First-principles data

ωB97M-V//ωB97X-D3(BJ) predicts that the reaction GeHCl(g) + e⁻ → GeCl⁺(g) + H(g) + 2e⁻ (remark: not checked against measurements) has a thermodynamic threshold energy at 0 K of 10.08 eV.
r²SCAN ΔSCF on r²SCAN+rVV10 geometries predicts that a C atom (in a molecule with no bond to the surface; bonded to O and Ru; C-O 1.17 Å, C-Ru 1.86 Å) of intact adsorbed tricarbonyl(1,3-cyclohexadiene)ruthenium on SiO₂ (amorphous, 4.1 surface OH per nm²) (surface coverage 0.69 nm⁻²) (remark: its lab check passed, but had no case like this; one small patch, and a learned potential made the glass; the surface is metastable, as it has a lower form) has a C 1s core-electron binding energy (CEBE) from the adsorbate-free substrate's vacuum level on a scale anchored to one measured line of 292.80 eV.
PBE0-D3(BJ) gives the gas-phase reaction SiH2(NHtBu)2 → Si(NHtBu)2 + H2 a modulus of the imaginary harmonic frequency of the transition structure of 1135 cm-1, a shortest Si-H distance in the transition state (breaking bond) of 1.527 Å, a longest Si-H distance in the transition state (breaking bond) of 1.709 Å and a rTS(H-H, forming) of 1.093 angstrom.
r²SCAN+rVV10//rev-vdW-DF2 gives the reaction CH3CNC* + O* → CH2CNC* + OH* on Ru(0001) (remark: the same calculation in rev-vdW-DF2 missed its lab check) an ETS − EIS, with the reactants adsorbed separately as the initial state of 1.45 eV.